Calculated properties

double perovskite RuErBa₂O₆ by r2SCAN meta-GGA (remark: 4f moments left out) -> saturation magnetisation μ_0M_s 0.00 T
Mn₂BaSb₂ [I4/mmm] by r2SCAN meta-GGA -> theoretical density 5.79 g/cc, energy above the convex hull of competing phases -98 meV/atom, cohesive energy 3.47 eV/atom